tetragonal SnInMg14 in P4/mmm, No. 123, neutral magnesium self-interstitial, cell size N_atoms = 32 | DFT-PBEsol | mean density of states in a window of roughly ±0.4 eV centred on EF: 0.405 states/eV per atom
monoclinic SnW2TaS8 in Cm, No. 8 | r²SCAN+D3(BJ) | mean density of states in a window of roughly ±0.4 eV centred on EF: 0.261 states/eV per atom
tetragonal Ru2MnAs in P4/mmm, No. 123, neutral arsenic vacancy, cell size N_atoms = 32 | r²SCAN+rVV10 | mean density of states in a window of roughly ±0.4 eV centred on EF: 0.477 states/eV per atom | spin polarization near the Fermi level: 60.68 % | net magnetic moment of the simulation cell (spin only): 27.18 μ_B | highest spin moment of any atom: 3.625 μ_B
In3PSb2 in P-3m1 | DFT-PBEsol | mean density of states in a window of roughly ±0.4 eV centred on EF: 0.471 states/eV per atom
orthorhombic Au2TaNb2 in Fmmm, No. 69 | DFT-PBEsol | mean density of states in a window of roughly ±0.4 eV centred on EF: 0.642 states/eV per atom
cubic Ni4MnCe in F-43m, No. 216, erbium incorporated on the cerium sublattice, 1-in-4 replacement | DFT-PBEsol | mean density of states in a window of roughly ±0.4 eV centred on EF: 1.139 states/eV per atom | spin polarization near the Fermi level: -44.86 % | net magnetic moment of the simulation cell (spin only): 22.84 μ_B | highest spin moment of any atom: 3.785 μ_B
orthorhombic NbTa3P4 in Imm2, No. 44, neutral niobium vacancy, cell size N_atoms = 32 | DFT-r2SCAN | mean density of states in a window of roughly ±0.4 eV centred on EF: 0.330 states/eV per atom
tetragonal Al4CuNi2Pt in P4mm, No. 99, zinc incorporated on the aluminum sublattice (next to 6 Al and 8 Ni), 1-in-16 replacement | DFT-r2SCAN | mean density of states in a window of roughly ±0.4 eV centred on EF: 0.345 states/eV per atom
ScMn4Al8 in I4/mmm, neutral Al-on-Mn antisite, 26-atom cell | DFT (LDA) | mean density of states in a window of roughly ±0.4 eV centred on EF: 0.613 states/eV per atom
Mg3PdAl3Ge2 in P-62m | vdW-DF3-opt2 | mean density of states in a window of roughly ±0.4 eV centred on EF: 0.239 states/eV per atom
AuAg2In in I-4m2 | DFT-r2SCAN | mean density of states in a window of roughly ±0.4 eV centred on EF: 0.288 states/eV per atom
tetragonal InPd4Ca2Sb3 in P-4m2, No. 115, neutral antimony vacancy (4-fold site), cell size N_atoms = 30 | HISS | mean density of states in a window of roughly ±0.4 eV centred on EF: 0.398 states/eV per atom
hexagonal NbTe2 in P-6m2, No. 187 | DFT-r2SCAN | mean density of states in a window of roughly ±0.4 eV centred on EF: 0.745 states/eV per atom
hexagonal Ir3Sc5 in P63/mcm, No. 193 | DFT-PBEsol | mean density of states in a window of roughly ±0.4 eV centred on EF: 0.798 states/eV per atom
Ag3AsSe4 in P-43m, Ge substituting for As, 1 in 4 | DFT-HSE06 | mean density of states in a window of roughly ±0.4 eV centred on EF: 0.370 states/eV per atom
tetragonal AgNi2Sc in P4/mmm, No. 123, hafnium incorporated on the scandium sublattice, 1-in-8 replacement | DFT-r2SCAN | mean density of states in a window of roughly ±0.4 eV centred on EF: 0.491 states/eV per atom